crystal  symmetry  system  theory  remark  result  measured
La3SbO3  P-1  Si substituting for Sb, 1 in 4  PBEsol  doubtful  substitution energy E_sub 1.80 eV  -
Hf₆Fe₂CoN₆  No. 69  -  PET-OMat-S (machine-learned potential)  -  compression modulus 241 GPa  -
SrNiF6  R-3m  (11-20) surface, 3.6 Å film  r²SCAN-L  -  VBM depth below vacuum 8.57 eV  -
ZrNbRu₂  No. 225  -  r2SCAN  -  DOS within ~0.4 eV of EF 1.028 states/eV per atom  -
Ta₂Nb₂Mn  No. 139  neutral tantalum vacancy (V_Ta), 25-atom supercell, referenced to the pure elements  PBEsol  -  defect formation enthalpy ΔHf 4.09 eV  -
KCuTe(11-20) surface  No. 187  film 19.7 angstroms in thickness  HLE16  -  calculated minimum vertical band gap 2.122 eV  -
LaPtI  No. 164  -  r²SCAN+rVV10  -  electron effective mass 1.36 m_e  -
AgCuO2  P21/c  -  r2SCAN  -  minimum nearest-neighbour distance 1.853 Å  -
TiCu₃  No. 194  -  PET-OMAD-S (machine-learned potential)  -  lowest zone-center optical phonon frequency (negative if imaginary) 79.16 1/cm  -
ZrS₂  -  slab cut parallel to the (001) plane, ~13 Å thick  TASK  -  E_vac − E_CBM 4.89 eV  -
SnGe₃Se₃Te  No. 8  -  r2SCAN  -  enthalpy of formation -0.19 eV per atom  -
ordered Si₀.₅Ge₀.₅  No. 51  substitutional tin on the silicon site (Sn_Si) (site 3 of 3), site fraction 1/24  GLLB-SC  -  calculated largest spacing between adjacent energy levels near the Fermi level 0.715 eV; calculated energy separation between the highest filled and lowest empty states 0.715 eV  Si0.5Ge0.5 (alloy, amorphous): optical gap 1.45 eV (film, hydrogenated a-Si,Ge:H, about 50 at.% Ge, glow discharge, Tauc plot)